K₂NaI₃ (space group Immm) | TASK | CBM effective mass: 0.39 m0
Mg2HfTiO6 (space group R3) | HISS (remark: doubtful) | CBM effective mass: 2.48 m0
BeZnCd₂S₂Se₂ (space group Pm) | DFT-PBEsol | CBM effective mass: 0.15 m0
Ba₃Sc₄O₉ (space group R-3m) | DFT-r2SCAN | CBM effective mass: 1.81 m0